DFT results

We ran PBE+D3(BJ) on a (010) slab of Sn<sub>4</sub>Cu (space group Ccce) (12.1 Å thick) and found that its density of states within about 0.2 eV of the Fermi energy is 0.441 states/eV per atom.